{"compound": "WSSe", "space_group": "Cm, #8", "method": "r²SCAN+D3(BJ)", "mean distance from the W site to its 6 nearest neighbours [Å]": 2.468}
{"compound": "SrWF6", "space_group": "C2/m, #12", "method": "PBEsol", "mean distance from the W site to its 6 nearest neighbours [Å]": 1.973}
{"compound": "ZrW2SeS5", "space_group": "Cm, #8", "method": "r²SCAN+rVV10", "mean distance from the W site to its 6 nearest neighbours [Å]": 2.461}
{"compound": "KWOsO6", "space_group": "P312", "method": "r2SCAN", "remark": "doubtful: two programs disagree under PBEsol", "mean distance from the W site to its 6 nearest neighbours [Å]": 1.933}
{"compound": "WPt3S8", "space_group": "C2/m, #12", "method": "rVV10", "mean distance from the W site to its 6 nearest neighbours [Å]": 2.456}
{"compound": "SnWSSe3", "space_group": "Pm, #6", "method": "r²SCAN+rVV10", "mean distance from the W site to its 6 nearest neighbours [Å]": 2.509}
{"compound": "Mo2WSe6", "space_group": "C2/m", "method": "r²SCAN+rVV10", "mean distance from the W site to its 6 nearest neighbours [Å]": 2.523}
{"compound": "W4PtS10", "space_group": "C2/m, #12", "method": "r²SCAN+rVV10", "mean distance from the W site to its 6 nearest neighbours [Å]": 2.442}
{"compound": "La8W2Te4SeS", "space_group": "C2/m, #12", "method": "r2SCAN", "mean distance from the W site to its 6 nearest neighbours [Å]": 2.982}
{"compound": "PtWS4", "space_group": "C2/m, #12", "method": "r²SCAN+rVV10", "mean distance from the W site to its 6 nearest neighbours [Å]": 2.413}